Calculated properties

At the DFT-r2SCAN level, LaMn2SiC (No. 63) shows a ferromagnetic stabilization energy relative to the lowest competing magnetic order of -111 meV per magnetic atom.
At the DFT-r2SCAN level, Sr3O2 (No. 123) shows a calculated density of 3.82 g/cm³, a decomposition energy (negative if stable) of 28 meV per atom, a cohesive energy of the solid of 4.57 eV per atom and a density of states at the Fermi level of 0.17 per eV per atom.
At the r2SCAN+U+rVV10 level, CuCoAsO5 (P-1) shows a mean atomic volume of 9.8 A^3/atom.
At the DFT-r2SCAN level, orthorhombic CuGeO3 shows an E_form of -1.36 eV per atom.